4H-SiC, interstitial F next to B on the C site, 4H polytype, charge +1, spin 1/2, on the quasi-cubic site of C, about Cs symmetry, nucleus: C with 4 Si at 1.89 to 1.90 Å, 3.05 Å from the atom with the most spin, mean of 2 alike by HSE06 => ¹³C isotropic hyperfine parameter a_iso 12.5 MHz, dipolar part of the ¹³C hyperfine interaction, (A∥ − A_iso)/2 5.16 MHz, atomic spin population (Voronoi partitioning) 0.047 electrons, s-orbital spin population in the atom's PAW sphere 0.003 electrons, p-projected spin magnetization within the atom's PAW sphere 0.028 electrons
oxygen vacancy in TaN(001)/a-HfO2/TaN(001) stack with 4.8 extra O atoms per nm², 2.0 Å from the electrode's outer plane at interface 1, at a site bonded to 2 Hf + 1 Ta, 8.0×10¹³ per cm² by PBEsol (remark: one site in one model; includes another atom's leaving its site; only metastable here; only its sign was checked against measurements) => ΔΦ_B,n (> 0 when the effective work function increases) -0.02 eV
amorphous gallium zinc oxide (1:5 Ga:Zn) with one O replaced by F, at an O site originally bonded to Ga at 1.82 Å, Zn at 1.94 Å, Zn at 2.07 Å, Zn at 2.11 Å by DD-PBE0 (remark: a learned potential made the glass; not checked against measurements; one site in one model) => energy of reaction of ½F2 with the oxygen vacancy of charge 0 to give a filled site of charge +1 (Fermi level at the bottom of the conduction band, negative if energetically favourable) -3.47 eV, energy of reaction of ½F2 with the oxygen vacancy of charge +2 to give a filled site of charge +1 (Fermi level at the bottom of the conduction band, negative if energetically favourable) -5.21 eV
cleavage of iodine from surface-bound SiCl2I, with SiCl2 and I both staying adsorbed, on NiSi2(111) terminated by silicon by harmonic transition-state theory on optB88-vdW//rev-vdW-DF2 (remark: the same calculation in rev-vdW-DF2 missed its lab check on barriers) => log10 k_fwd (s⁻¹) at 200 °C 4.5, log10 k_fwd (s⁻¹) at 300 °C 5.9, log10 k_fwd (s⁻¹) at 400 °C 6.9, log10 of the reverse rate constant in s⁻¹ at 300 °C, per site at unit coverages 5.5
the gas-phase dissociation AgCl(NH3) → AgCl + NH3 by ωB97M-V//ωB97X-D3(BJ) (remark: not checked against measurements) => bond dissociation energy at 0 K 1.20 eV
V_O defect in amorphous In-Ga-Zn oxide, In/Ga/Zn = 1/3/2, 168-atom sample no. 5, Fermi level at the conduction band minimum, against ½O2 by r²SCAN (remark: a learned potential made the glass; not checked against measurements) => formation plus migration energy for long-range diffusion, from the lowest-energy site, charge state +2 4.17 eV
bare Ru(0001), ordered monolayer of the thiol C2H6S (R-SH → RS* + ½ H2, R = ethyl), 5.29 molecules per nm², 1 per cell by rev-vdW-DF2 => mean number of adsorbate–substrate bonds 3 per molecule, average length of the bonds between the molecule's sulfur and surface ruthenium 2.34 Å
gas-phase dissociative ionization e⁻ + AlMe2(NCO) → AlMe2 + NCO⁺ + 2 e⁻ by PBE0-D3(BJ)//ωB97X-D3(BJ) (remark: not checked against measurements) => thermochemical threshold at 0 K 17.04 eV
bare platinum(111), bis(tert-butylimido)bis(dimethylamido)molybdenum adsorbed, 1.07 nm² cell by RPBE//r2SCAN+rVV10 (remark: not checked against measurements; its electronic state is in doubt) => energy change on adsorption of the intact molecule (negative if bound) 0.94 eV
bare tungsten(110), reaction MoO2Cl2 → MoO2Cl* + Cl* at a full inhibitor layer of butanethiol (bound by BuSH → C4H9* + S* + ½ H2; 2.7 per nm²), less one molecule per cell,, 1.48 nm² cell, gas at 10 Pa by transition-state theory on r2SCAN+rVV10 (remark: not checked against measurements; an upper limit; with estimated vibrations) => log10 of the reactive uptake coefficient at 400 °C 0.0
amorphous In-Ga-Zn oxide (In:Ga:Zn = 2:2:1), O atom (bonded to 1 In, 1 Ga and 1 Zn; 3.18 Å from the defect) at interstitial H (charge +1; as a hydroxyl; nearest metals Ga at 2.5 Å, Zn at 2.6 Å, In at 2.8 Å, In at 2.8 Å and In at 3.0 Å) by r²SCAN (remark: not checked against measurements; a learned potential made the glass; without the cell's charged background, about 0.2 eV higher per unit of positive charge; with the core hole its sign may differ) => O 1s BE shift (initial state only) vs. mean O BE of the defect-free film -0.20 eV, initial-state oxygen 1s core-electron binding energy minus that of the same atom without the defect 0.01 eV
TiBaO3 [P4mm, no. 99], cleavage along the (100) plane, tetragonal perovskite structure, cut between atomic planes 1.99 Å apart, with Ti and O outermost on one side and Ba and O on the other by r²SCAN (remark: in r2SCAN the structure is unstable, or nearly so, even before it's strained; may depend on the slab's thickness) => rigid separation energy in the large-separation limit 2.549 J/m2
Al3Ti [I4/mmm, no. 139], Al vacancy diffusion, self-diffusion by r²SCAN (remark: not checked against measurements; an upper bound; activation energies built on it missed their lab check) => migration barrier within the (001) plane 0.93 eV, upper bound on the barrier to 3D long-range migration, E_m 1.33 eV
Ti vacancy in a stack of monoclinic HfO2(001) between Ti3AlC(001) electrodes, 4.1 Å inside the electrode from interface 1, at a site bonded to 4 Al + 2 C, 7.5×10¹³ per cm² by LAK (remark: one site in one model; far spins add noise; not checked against measurements) => formation energy at the electrode's Fermi level (against hcp Ti) 2.98 eV
monoclinic ZrO2 [P21/c], C on O's site next to a vacancy of O, charge +1, spin 1/2, on the O site with 4 Zr at a mean 2.21 Å and the O site with 3 Zr at a mean 2.09 Å, about C1 symmetry, nucleus: O with 4 Zr at 2.16 to 2.27 Å, 2.62 Å from the atom with the most spin by r2SCAN on HSE06 geometries (remark: this charge is never the stable one) => atomic spin population (Voronoi partitioning) 0.059 electrons
SnO2 (P42/mnm) with Ti on 6.25% of the Sn sites (1.7×10²¹ cm⁻³), periodic array of neutral dopants, at the undoped r2SCAN lattice, no spin-orbit coupling by LAK on r2SCAN geometries (remark: not checked against measurements) => electron–dopant scattering potential (rms matrix element × cell volume) for states 0.82 Å⁻¹ apart and 1.90 eV from the band edge 69 eV Å³